r2SCAN predicts that PdGaSn (space group F-43m) has a N(E_F) of 0.33 per eV per atom. r2SCAN predicts that TlY(SeO₄)₂ (space group P-3m1) has a ΔH_f of -1.48 eV/atom. r²SCAN+U gives RaLa3Ni2O8 (space group Amm2) an average volume of radium atoms by Bader partitioning of 23.0 Å^3, an average volume of lanthanum atoms by Bader partitioning of 18.3 Å^3, an average volume of nickel atoms by Bader partitioning of 7.9 Å^3 and an average volume of oxygen atoms by Bader partitioning of 12.6 Å^3. HSE06 gives K2RhF6 (space group P-3m1) a calculated energy gap of 2.25 eV. r2SCAN predicts that Y₂IrGe₂ (space group C2/m) has a mean atoms-in-molecules (AIM) charge on Y of 1.68 e, a mean atoms-in-molecules (AIM) charge on Ir of -1.66 e and a mean atoms-in-molecules (AIM) charge on Ge of -0.85 e. r²SCAN with spin–orbit coupling predicts that BaZnSnS₄ (space group Fdd2) has a spin splitting of the valence band of 0.00 meV and a magnitude of the conduction-band spin splitting of 0.00 meV. r²SCAN+rVV10 predicts that Tl₂CrPaSe₄ (space group P2/m) has a saturation magnetisation μ_0M_s of 0.27 T and a spin polarisation at the Fermi level of 100 %. r2SCAN predicts that La₂NbRh₃As₄ (space group P-4m2) has a d_NN(Rh–As) of 2.46 Å, a d_NN(Nb–As) of 2.60 Å and a d_NN(La–As) of 3.21 Å. r²SCAN+U gives MnSbO₄ (space group Cmmm) a bulk-to-shear modulus ratio of 1.95, a longitudinal wave speed c_L of 6.82 km s⁻¹, a transverse acoustic velocity of 3.76 km s⁻¹, an average sound velocity of 4.19 km s⁻¹, a Debye temperature θ_D of 555 K and a minimal lattice thermal conductivity (k_min) of 1.6 W m⁻¹ K⁻¹. r2SCAN gives MoNiPt₂ (space group Pmmm) a ratio of absorption cross-section to particle volume for a small sphere suspended in water at wavelengths of 400 to 700 nm of 7.6 μm²/μm³ and a ratio of absorption cross-section to particle volume for a small sphere suspended in water at wavelengths of 700 to 1350 nm of 2.9 μm²/μm³. r²SCAN shifted to the HSE06 gap gives Sn2O(CN2) (space group Pccn) an a-axis refractive index at 589 nm of 2.48, a refractive index along the b axis at 589 nm of 2.87 and a refractive index n_c at 589 nm of 2.48. r²SCAN with spin–orbit coupling gives BaSrHf₂O₆ (space group I-42m) a spin splitting of the valence band of 0.00 meV, a conduction-band split-off energy of 0.27 eV, a magnitude of the conduction-band spin splitting of 0.00 meV and a k-linear conduction-band spin-splitting coefficient of 0.06 eV Å. r2SCAN predicts that Cu₃AuGe (space group Cmcm) has a density of states at the Fermi level with spin-orbit coupling of 0.27 per eV per atom. r2SCAN predicts that LaAsS₃ (space group P2₁/m) has an atomic volume of 23.0 Å³ per atom. r2SCAN gives Ca₃Pd₄Sn₄ (space group I-43m) a Ca-3d N(E_F) per eV per Ca atom of 0.42, a Pd-4d N(E_F) per eV per Pd atom of 0.32, a Sn-5s N(E_F) per eV per Sn atom of 0.039 and a Sn-5p N(E_F) per eV per Sn atom of 0.63. r²SCAN shifted to the HSE06 gap predicts that MgH₂Se₂O₈ (space group P2₁/c) has a photon energy at which the direct absorption coefficient reaches 1 μm⁻¹ of 6.37 eV, a calculated E_onset − E_g of 0.60 eV, a photon energy at which the direct absorption coefficient reaches 10 μm⁻¹ of 6.94 eV, an optical absorption coefficient for vertical transitions at a wavelength of 589 nm of 0.00 per μm and an ideal solar cell efficiency η (thickness L = 0.5 μm, direct absorption) of 0.0 %. r2SCAN gives La2Ni2Pd (space group P4/mbm) an atomic volume of 20.5 Å³ per atom. r2SCAN predicts that Hf₂ZrAuN (space group P4/mmm) has a 2p-projected electron count per N site in the occupied bands of 4.1 and a N 2p-band center vs. E_F (occupied states) of -5.68 eV. r2SCAN gives YMgNi2Ge2 (space group P-3m1) an ε_2^inter(3 eV) of 8.4 and an ε_2^inter(5 eV) of 9.8. r²SCAN+U predicts that TlNiAtO₆ (space group P312) has a d_NN(At–O) of 2.01 Å, a d_NN(Ni–O) of 2.03 Å and a d_NN(Tl–O) of 2.28 Å. r2SCAN gives LaAu4Ga2Al (space group R-3m) an average volume of lanthanum atoms by Bader partitioning of 21.9 Å^3, an average volume of gold atoms by Bader partitioning of 24.2 Å^3, an average volume of gallium atoms by Bader partitioning of 15.9 Å^3 and an average volume of aluminum atoms by Bader partitioning of 6.3 Å^3. r2SCAN gives Ba₂Mg₃Pd₂ (space group C2/m) a 450 nm reflectance of 49 %, a 550 nm reflectance of 54 %, a 633 nm reflectance of 62 % and a 650 nm reflectance of 63 %. r²SCAN+rVV10 shifted to the HSE06 gap predicts that RaPdCl₅ (space group Immm) has a long-wavelength index of refraction of 3.41, an ion-clamped dielectric constant of 11.6, a long-wavelength Δn of 3.073, a birefringence value (Δn) at λ = 589 nm of 1.676, a photon energy at which the direct absorption coefficient reaches 1 μm⁻¹ of 1.59 eV and a calculated E_onset − E_g of 0.17 eV. r²SCAN+U gives Rb2NiPd2O6 (space group C2/m) an average spin moment per Ni atom including induced moments of 2 μB. r2SCAN gives 6H-rubidium magnesium fluoride a modulus of elasticity in shear of 39.7 GPa, a tensile modulus of 99.1 GPa, a transverse contraction ratio of 0.25, a density of 3.98 g/cm^3, a bulk modulus of elasticity of 65.1 GPa and an A_U of 0.03. r2SCAN predicts that Tl₂U₃O₈(IO₃)₄ (space group P-1) has a modulus of elasticity in shear of 15.4 GPa, a tensile modulus of 37.9 GPa, a transverse contraction ratio of 0.23, a density of 6.49 g/cm^3, a bulk modulus of elasticity of 21.2 GPa and an A_U of 1.9. r2SCAN gives La₃Mg₇Ag₂ (space group R-3m) a product of resistivity and electron mean free path along the least favourable axis of 18.6 ×10⁻¹⁶ Ω m². r²SCAN+rVV10 gives K₆AlSb₃ (space group P2₁/m) an aluminum electric field gradient (V_zz) of 4.42 ×10²¹ V/m², a quadrupole asymmetry parameter for aluminum of 0.20, a modulus of the aluminum nuclear quadrupole coupling e²Qq/h of 15.7 MHz and a maximum aluminum nuclear quadrupole resonance (NQR) frequency of 4.66 MHz. r2SCAN gives ScMgAg (space group Pnma) a mean atoms-in-molecules (AIM) charge on Sc of 1.43 e, a mean atoms-in-molecules (AIM) charge on Mg of 1.39 e and a mean atoms-in-molecules (AIM) charge on Ag of -2.83 e. r²SCAN+U predicts that CsNpCl6 (space group R-3m) has a modulus of the chlorine nuclear quadrupole coupling e²Qq/h of 13.8 MHz and a maximum chlorine nuclear quadrupole resonance (NQR) frequency of 7.10 MHz. r²SCAN+rVV10 gives Tl₅Nb₂S₄Cl₉ (space group Immm) a 6s-projected electron count per Tl site in the occupied bands of 1.9, a VBM-referenced center of mass of the occupied Tl 6s partial DOS of -4.12 eV, a 6p-projected electron count per Tl site in the occupied bands of 0.8, a 4d-projected electron count per Nb site in the occupied bands of 3.9, a 3p-projected electron count per S site in the occupied bands of 4.1 and a VBM-referenced center of mass of the occupied S 3p partial DOS of -4.37 eV. r²SCAN+rVV10 gives C₁₈H₁₃BrN₂O₂ (space group Pc) a d_NN(C–Br) of 1.90 Å.